Calculated properties

| Formula | Symmetry | System | Functional | Remark | Result |
|---|---|---|---|---|---|
| monoclinic Co₂GeSiTi₂ | P2₁/m, no. 11 | 2/2 SL | DFT (r2SCAN) | - | average distance from Si to its 9 nearest neighbors 2.472 Å; average distance from Ge to its 9 nearest neighbors 2.516 Å |
| hexagonal CGaOY | P6₃mc, no. 186 | - | hybrid DFT (HSE06) | - | calculated band-gap energy 2.51 eV |
| tetragonal HfN₂OZr | I4mm, no. 107 | - | DFT (r2SCAN) | - | mean atomic volume 17.5 Å³ per atom |
| rhombohedral BaLa₂N₂O₂Sr | R3m, no. 160 | 1/1 SL | DFT-PBEsol | - | reciprocal of the direction-averaged inverse hole effective mass 1.496 m0 |
| tetragonal GeHf₂O₈Si | I4̄m2, no. 119 | 1/1 SL | hybrid DFT (HSE06) | - | electron effective mass 0.56 m0 |
| tetragonal Fe₂RbSe₂ | I4/mmm, no. 139 | - | DFT-PBEsol | - | net spin moment 1.15 Bohr magnetons per atom |
| tetragonal MgSe | P4₂/mnm, no. 136 | - | hybrid DFT (HSE06) | - | electron effective mass 0.22 m0 |
| monoclinic CoMn₂NiSi₂ | P2₁/c, no. 14 | 2/2 SL | hybrid DFT (HSE06) | doubtful: it includes the strain energy of another functional's geometry | formation energy -0.32 eV per atom |
| cubic Co₄CuTa | F4̄3m, no. 216 | - | v2-sregTM | - | density of states within about 0.4 eV of the Fermi energy 1.044 states/eV per atom; degree of spin polarisation around E_F -39.97 %; max. atomic spin moment m_s 1.049 μB |
| orthorhombic AuLiPd | Imma, no. 74 | 1/1 SL | rSCAN | doubtful: it includes the strain energy of another functional's geometry | formation energy -0.32 eV per atom |
| CaCuBi | F-43m | - | DFT (r2SCAN) | - | mean atomic volume 24.4 Å³ per atom |
| cubic Fe₂MgNb | Fm3̄m, no. 225 | - | hybrid DFT (HSE06) | doubtful | mean atomic volume 16.1 Å³ per atom |